First-principles data

Within RPA+rSE@PBEsol//r²SCAN+rVV10, SiH3(NMe2) adsorbed on α-cristobalite SiO2(101) with 4.9 single silanols per nm² (coverage 0.61 per nm², intact) (remark: not checked against measurements) is found to have an E_ads (negative for stable adsorption) of -0.70 eV.

The band of the antisymmetric Hf-O stretch of O bonded to three Hf (mixed with the skeletal bend at Hf bonded to Cl and six O; one mode per cell) at the reacting site after the step O-H* + HfCl4 → O-HfCl3* + HCl on hydroxylated monoclinic HfO2(-111) with terminal and bridging OH densities of 2.3 and 2.3 nm⁻² respectively (1.3 nm² cell) was studied in DFT-PBEsol (remark: such values missed their lab check in r2SCAN+rVV10; the product may have lower forms), where its harmonic frequency equals 654 cm^-1.

An In atom (neighbours O at 2.05, 2.09, 2.10 and 2.16 Å; H at 2.25 Å; nearest metal Ga at 3.23 Å; 2.25 Å from the defect) at an O vacancy holding one H (charge 0; as H on metal; the missing O was bonded to 2 In and 1 Ga; nearest metals Ga at 1.6 Å, In at 2.3 Å, In at 3.2 Å, Ga at 3.3 Å and In at 3.6 Å) in amorphous InGaZnO4 with a low mass density of 4.75 g cm⁻³ was studied in DFT-r2SCAN (remark: a learned potential made the glass; this form is never the stable one in HSE06), where its atomic s spin population ρs in the PAW sphere equals 0.010 electrons, its p contribution to the atom's net spin in its projector augmented-wave (PAW) sphere equals 0.006 electrons and its d-orbital spin population in the atom's PAW sphere equals 0.001 electrons.

Within harmonic transition-state theory on rev-vdW-DF2, the conversion of surface-bound CO to surface C and surface O on ruthenium (10-15) already carrying 8.9 CO per square nanometre (1.35 nm² cell) (remark: this method missed its lab check on clean surfaces' barriers; the layer rearranges into a higher form than its reference, and a lower one may exist; the search may have missed a lower arrangement of the layer; any barrier to entering the layer is left out) is found to have a log10 of the reactive sticking coefficient at 300 °C, neglecting site blocking by the layer of 0.0.

The band of the scissor of SbH2 bonded to Si (one mode per cell) at the reacting site after the step SbH3(g) → SbH2* + H* (at the two atoms of one dimer (bare Si and bare Si)) on clean Si(001)-(2×1) surface (2.4 nm² cell) was studied in r²SCAN+rVV10 (remark: not checked against measurements; this method's intensities are noisy on Si and Ge, and weak ones by twofold or more; the product may have lower forms), where its IR intensity per cell with the field normal to the surface equals 0.3 km/mol.

Within r²SCAN+rVV10//rev-vdW-DF2, the BCl(a) → B(a) + Cl(a) dissociation step on the Mo(321) facet (remark: the same calculation in rev-vdW-DF2 missed its lab check) is found to have an intrinsic activation energy of the surface step, from the adsorbed reactant of 0.00 eV.

Within LAK on r²SCAN geometries, an O atom (bonded to 2 Ga and 1 Zn; 3.11 Å from the defect) at an O vacancy (charge 0; the missing O was bonded to 1 In and 2 Ga; nearest metals Ga at 1.5 Å, Ga at 1.6 Å, In at 2.3 Å, Zn at 3.1 Å and Ga at 3.4 Å) in amorphous In-Ga-Zn oxide (In:Ga:Zn = 1:1:2) (remark: such values missed their lab check; a learned potential made the glass) is found to have a C_Q (e²qQ/h) of ¹⁷O of 3.55 MHz.

Within r²SCAN+rVV10, an m-ZrO2 (001) slab in vacuum (P21/c, 4 cation layers) (with 2 H2O taken up on each face per 27 Å² cell) (remark: not checked against measurements; sensitive to the arrangement of H; the k-mesh can miss a band edge) is found to have an Eea relative to the bulk conduction-band edge (mean of both sides) of 2.25 eV.

Within PBE0-D3(BJ), gaseous NbO(OtBu)3 is found to have a shortest Nb-O bond in the coordination sphere of the central atom of 1.706 Å, a longest Nb–O distance from central atom to ligand of 1.888 Å, a partial charge on the central Nb from IAO population analysis of 1.71 e and a Q_Bader of the central Nb of 2.72 e.

Within DFT-HSE06, a manganese atom occupying a silicon lattice site in beta-Si3N4 (charge +1, spin 1, about Cs symmetry, nucleus: N with 1 Mn at 1.74 Å and 2 Si at 1.78 Å, 1.74 Å from the atom with the most spin) is found to have a ¹⁴N HFC principal value Aii (lowest in magnitude) of -2.97 MHz, a ¹⁴N principal hyperfine coupling constant (middle by magnitude) of -7.37 MHz, a largest-magnitude principal component of the nitrogen-14 hyperfine interaction of -9.55 MHz and a core-polarization contribution to the ¹⁴N isotropic hyperfine coupling constant of 3.58 MHz.

Al-doped, O-deficient tetragonal HfO2 (P42/nmc) with Al on 12.5% of cation sites and compensating vacancies on 3.12% of O sites (clamped to the polar phase's (001) plane at -2% biaxial strain, in its own lowest orientation, one quasi-random Hf28Al4O62 cell) was studied in DFT-r2SCAN (remark: not checked against measurements; the tetragonal cell is distorted, and is tetragonal only on average), where its mean electronic dielectric constant equals 4.44.

Within DFT (LDA), a periodic (001) heterostructure of rutile-structured TiO2 and ZrO2 (1 and 3 cation planes in turn, stress-free, space group Cmmm, the ideal rutile cell's axes a ≤ b) (remark: the same calculation in r2SCAN+rVV10 missed its lab check; undoped rutile TiO2 comes out much too soft) is found to have a soft-mode frequency ωs in the a direction of 156 cm^-1, a polar soft-mode frequency ωSM along b of 156 cm^-1, a frequency of the c-polarised soft phonon of 102 cm^-1, a soft-mode fraction of the ionic dielectric tensor component ε_ion,aa of 0.42, a ratio of the soft-mode dielectric strength to the ionic permittivity along b of 0.42 and a Δε_soft/ε_ion along c of 0.36.

Within harmonic transition-state theory on r²SCAN+rVV10//rev-vdW-DF2, the reaction SiHI3* → SiHI2* + I* on Cu(111) (remark: the same calculation in rev-vdW-DF2 missed its lab check on barriers; it probably has a faster way to split; a reactant or product has no intact minimum) is found to have a log10 of the forward rate constant in s⁻¹ at 200 °C of 12.8, a log10 of the forward rate constant in s⁻¹ at 300 °C of 12.8, a log10 of the forward rate constant in s⁻¹ at 400 °C of 12.8 and a log10 of the reactive sticking coefficient at 300 °C of 0.0.

The reaction [C3H7O]* + Mo(CO)6 → [C3H7O]Mo(CO)5* + CO at a full inhibitor layer of isopropanol (bound by iPrOH → C3H7O* + ½ H2; 4.0 per nm²), less one molecule per cell, on bare W(110) (1.48 nm² cell, gas at 10 Pa) was studied in transition-state theory on optB88-vdW//r²SCAN+rVV10 (remark: not checked against measurements; from a constrained structure, not a true saddle; the top may be a constrained point on the way into the layer; with estimated vibrations), where its Arrhenius parameter Ea for the rate constant from the adsorbed state at 250 °C equals 0.85 eV, its base-10 logarithm of the unimolecular rate constant from the adsorbed state in s⁻¹ at 250 °C equals 5.2 and its log10 of the reaction probability at 250 °C equals -9.1.